DFT results

- α-cristobalite SiO₂(101) with a single-silanol density of 4.9 nm⁻², band of the Mo-O stretch of OH bonded to Mo (one mode per cell) at the reacting site before the step O-MoCl3(OH)* + H2O → O-MoCl2(OH)2* + HCl (earlier: MoCl5 binds at O-H and loses Cl as HCl, then H2O replaces the grafted group's Cl with OH, releasing HCl), supercell cross-section 1.6 nm²: GGA-PBEsol average bond length for the stretching mode 1.850 Å